First-principles data

| Compound | Case | Method | Remark | Result |
|---|---|---|---|---|
| Y2Si2O7 glass | one He atom, at one cell's bottleneck, in a ring of 3 Y, 3 Si and 6 O atoms, centred 1.92 Å from the nearest atom of the undisturbed glass, closest contact He to O 2.19 Å | PBE0-D3(BJ) on r2SCAN+rVV10 geometries | not checked against measurements; a learned potential made the glass | permeation barrier (highest point on the lowest-barrier path through the glass, relative to the free gas) 0.79 eV; migration energy Em (deepest site to the peak of the lowest-barrier path across the glass) 0.76 eV |
| amorphous Ta2O5 | one Ne atom, at one cell's bottleneck, in a ring of 5 Ta and 5 O atoms, centred 1.79 Å from the nearest atom of the undisturbed glass, closest contact Ne to O 2.19 Å | r2SCAN on r2SCAN+rVV10 geometries | not checked against measurements; a learned potential made the glass | permeation barrier (highest point on the lowest-barrier path through the glass, relative to the free gas) 2.11 eV; migration energy Em (deepest site to the peak of the lowest-barrier path across the glass) 1.95 eV |
| amorphous MgSiO3 | one Ne atom, at one cell's bottleneck, in a ring of 3 Mg, 3 Si and 6 O atoms, centred 1.6 Å from the nearest atom of the undisturbed glass, closest contact Ne to Mg 2.13 Å | PBE0-D3(BJ) on r2SCAN+rVV10 geometries | not checked against measurements; a learned potential made the glass | permeation barrier (highest point on the lowest-barrier path through the glass, relative to the free gas) 2.04 eV; migration energy Em (deepest site to the peak of the lowest-barrier path across the glass) 2.04 eV |
| Ga2O3 glass | one Kr atom, at one cell's bottleneck, in a ring of 6 Ga and 6 O atoms, centred 1.69 Å from the nearest atom of the undisturbed glass, closest contact Kr to O 2.55 Å | PBE0-D3(BJ) on r2SCAN+rVV10 geometries | not checked against measurements; a learned potential made the glass; bonds of the glass change | permeation barrier (highest point on the lowest-barrier path through the glass, relative to the free gas) 4.63 eV; migration energy Em (deepest site to the peak of the lowest-barrier path across the glass) 3.27 eV |
| borosilicate glass (Si30B8O72 model, Si:B = 15:4) | one N2 molecule | rev-vdW-DF2 on r2SCAN+rVV10 geometries | not checked against measurements; the glass is a bond-switching model | median permeation barrier over 5 cells (highest point on the lowest-barrier path through the glass, relative to the free gas) 0.87 eV; energy barrier for diffusion along the easiest path through the glass (highest point minus lowest-energy site, median of 5 supercells) 1.18 eV |
| SnO2 glass | one N2 molecule | rev-vdW-DF2 on r2SCAN+rVV10 geometries | not checked against measurements; a learned potential made the glass; for the intact gas, which may also react with the glass; in some cells a lower path may be missing, or what the saddle joins is unconfirmed, or the top is approximate, as no saddle converged | median permeation barrier over 5 cells (highest point on the lowest-barrier path through the glass, relative to the free gas) 4.90 eV; energy barrier for diffusion along the easiest path through the glass (highest point minus lowest-energy site, median of 5 supercells) 2.96 eV |
| GeSe2 glass | one Ne atom, at one cell's bottleneck, in a ring of 10 Ge and 10 Se atoms, centred 2.53 Å from the nearest atom of the undisturbed glass, closest contact Ne to Se 2.77 Å | r2SCAN+rVV10 | not checked against measurements; a learned potential made the glass; the top is approximate, as no saddle converged | permeation barrier (highest point on the lowest-barrier path through the glass, relative to the free gas) 0.35 eV; migration energy Em (deepest site to the peak of the lowest-barrier path across the glass) 0.49 eV; ΔZPE (permeation barrier) 0.02 eV |